- HfTe4 (space group P4/mcc): rev-vdW-DF2 magnetization M 0.0 Bohr magnetons per atom
- Th2C2As (space group C2/c): DFT (r2SCAN) magnetization M 0.0 Bohr magnetons per atom
- Mg2MnSbO6 (space group P1): r²SCAN+U mass density 5.03 g/cm³, formation energy with respect to competing phases 30 meV/atom
- ordered Mg0.2Cd0.8S (space group I-4): DD-r²SCANH with spin-orbit coupling excess of the smallest direct bandgap over the fundamental bandgap at the DD-r2SCANH level 0.00 eV
- phenacite-type Ge3N4: DFT (r2SCAN) heat of formation -0.2 eV/atom [measured: Ge3N4 (phase not stated): formation enthalpy = -65.3 kJ/mol (298 K)]
- YWN2 (space group P-1), carriers: electrons: hybrid DFT (HSE06) min[E_CB2(k) − E_CB1(k)] for k near the CBM (HSE06, up to 5 eV) 0.08 eV
- Gd2CuO4 (space group I4/mmm): r²SCAN+U calculated Kane energy at the minimum direct band gap 0.01 eV, calculated energy of the absorption threshold above the fundamental gap 0.88 eV, refractive-index anisotropy at 589 nm 0.187, 589 nm refractive index 2.21
- MgGeO3 ilmenite: HSE06, on the structure from r²SCAN ε_∞ (HSE06) 3.30